Computed values

compound  space group  functional  N(E_F) [per eV per atom]
hexagonal CoNi6Cu2  P-6m2  r²SCAN  0.93